a-InGaZnO4 obtained at a quenching rate of 270 K ps⁻¹, Ga atom (bonded to 4 O; 3.62 Å from the defect) at an O vacancy (charge +2; the missing O was bonded to 1 In and 2 Ga; nearest metals Ga at 1.6 Å, Ga at 2.1 Å, In at 2.3 Å, In at 3.3 Å and Zn at 3.6 Å) / HSE06 on r2SCAN geometries (remark: such values missed their lab check; a learned potential made the glass; includes a lasting rearrangement of the glass) / C_Q (e²qQ/h) of ⁷¹Ga 18.3 MHz